rev-vdW-DF2 gives the reaction Ir(acac)3* → Ir(acac)2* + acac* on Ir(211) precovered with 1.1 acac per nm² (1.82 nm² cell, acac: acetylacetonate) (remark: DFT didn't follow the whole path) a Ir-O distance in the transition state (breaking bond) of 2.05 Å, a magnitude of the transition state's imaginary frequency (rigid slab) of 33 cm-1, a net Bader charge on the adsorbate in the transition state of -0.17 e and a zero-point correction to the forward barrier of -0.05 eV.